Simulation summary

DFT (PBEsol) predicts that Cd$_2$HgZnTe$_4$ (cadmium mercury zinc telluride) [P3m1] has a formation energy per atom of -0.31 eV per atom.